crystal	symmetry	theory	remark	energy of formation [eV per atom]
Pt₂AgAuGa₄	Pm, monoclinic	optB86b-vdW	doubtful: it includes the strain energy of another functional's geometry	-0.4